Simulation summary

| compound | space group | method | electron-electron repulsion parameter μ |
|---|---|---|---|
| Zr2CN | R-3m | a calculation of the electrons' pair interaction (RPA screening on LDA's bands) | 0.17 |